- InTeO₃Cl (P2₁/c), negative charge carriers (e⁻): r2SCAN + spin-orbit coupling absolute Seebeck coefficient S(T = 600 K) at doping level N = 1e+18 cm⁻³ -690 μV/K, absolute Seebeck coefficient S(T = 600 K) at doping level N = 1e+19 cm⁻³ -492 μV/K, absolute Seebeck coefficient S(T = 600 K) at doping level N = 1e+20 cm⁻³ -300 μV/K, absolute Seebeck coefficient S(T = 600 K) at doping level N = 1e+21 cm⁻³ -135 μV/K